{"formula": "Li9NTe3", "sg": "Pm-3m", "xc": "r²SCAN", "hole mass (harmonic mean over directions) [m_e]": 0.548, "median energy of the optical transitions [eV]": 5.762}
{"formula": "Hf3Au5", "sg": "P4/mmm", "xc": "r²SCAN", "density [g/cm³]": 17.02, "mean distance to the nearest neighbour [Å]": 2.884, "lattice constant a [Å]": 3.516, "lattice constant c [Å]": 12.00, "mean distance from the Hf site to its 10 nearest neighbours [Å]": 2.932}
{"formula": "SrAg2SeTe", "sg": "P3m1", "case": "-1.5% biaxial strain in the (10-10) plane", "xc": "r²SCAN", "energy relative to the unstrained cell [meV/atom]": 2.898, "mean in-plane stress, positive in tension [GPa]": -1.137}
{"formula": "ErAlSi2", "sg": "P-3m1", "xc": "r²SCAN+SOC", "density of states within about 0.2 eV of the Fermi level [states/eV per atom]": 0.970, "largest spin moment on one atom [μB]": 2.702, "largest orbital moment on one atom, in size [μB]": 0.956}
{"formula": "MnFe5Ga4", "sg": "P4/mmm", "xc": "GGA-PBEsol", "magnetic moment [μB/atom]": 0.43}
{"formula": "SrZrNi2Sb2", "sg": "R3m", "xc": "r²SCAN", "density [g/cm³]": 6.717, "mean distance to the nearest neighbour [Å]": 2.615, "lattice constant a [Å]": 4.382, "lattice constant c [Å]": 24.07, "mean distance from the Sr site to its 10 nearest neighbours [Å]": 3.244}
{"formula": "COSe", "sg": "R3m", "xc": "HSE06+D3", "theoretical smallest direct gap [eV]": 5.474, "hole mass (harmonic mean over directions) [m_e]": 2.760}
{"formula": "B4NP2As", "sg": "P3m1", "case": "at 7.5 GPa", "xc": "MS2", "theoretical band gap [eV]": 0.30}
{"formula": "CsAs4N3O6", "sg": "P6/mmm", "case": "+1.8% shear strain between [1-100] and [11-20]", "xc": "HSE", "remark": "doubtful", "hole mass (harmonic mean over directions) [m_e]": 2.201}
{"formula": "PtPdFe3", "sg": "I4mm", "xc": "GGA-PBEsol", "density [g/cm³]": 12.16, "mean distance to the nearest neighbour [Å]": 2.488, "lattice constant a [Å]": 2.827, "lattice constant c [Å]": 16.03, "mean distance from the Fe site to its 12 nearest neighbours [Å]": 2.593}
{"formula": "NiFe2Se4", "sg": "C2/m", "case": "-2.25% biaxial strain in the (001) plane, other dimensions held", "xc": "DFT-LDA", "magnetic moment [μB/atom]": 0.45}
{"formula": "cubic Mg2Ge", "case": "+2% biaxial strain in the (111) plane", "xc": "HSE", "theoretical smallest direct gap [eV]": 1.405, "energy relative to the unstrained cell [meV/atom]": 6.984, "mean in-plane stress, positive in tension [GPa]": 2.484, "measured": "unstrained Mg2Ge (antifluorite, Fm-3m): smallest direct gap 1.64 eV (E0 transition at k = 0, tentative assignment, electroreflectance)"}
{"formula": "ordered Hf1.5Ti0.5N", "sg": "Amm2", "xc": "GGA-PBEsol", "theoretical band gap [eV]": 0.00}
{"formula": "Ta2SnO6", "sg": "C2/c", "case": "-3% biaxial strain in the (010) plane", "xc": "r²SCAN", "hole mass (harmonic mean over directions) [m_e]": 1.015, "energy relative to the unstrained cell [meV/atom]": 15.82, "mean in-plane stress, positive in tension [GPa]": -6.662}
{"formula": "hcp Ar", "sg": "P63/mmc", "xc": "PET-MAD-S 1.6+D3(BJ) (machine-learned potential)", "elastic constant C44 [GPa]": 1.26, "Poisson's ratio (Hill average)": 0.364, "measured": "Ar (solid, Fm-3m): Poisson's ratio 0.27 (60 K, sonic)"}
{"formula": "Bi2Sb4SeTe8", "sg": "P3m1", "xc": "HSE06+D3", "theoretical smallest direct gap [eV]": 0.485}